First-principles data

tetragonal KLiTe [P4/nmm, tetragonal], (001) in-plane biaxial strain of -1% / DFT (PBE) / min. optical phonon freq. at Γ (imag. as negative) 67.13 1/cm
orthorhombic Ca₂O₃Zn [Immm, orthorhombic] / MACE-MPA-0 (machine-learned potential) / min. optical phonon freq. at Γ (imag. as negative) -120.8 1/cm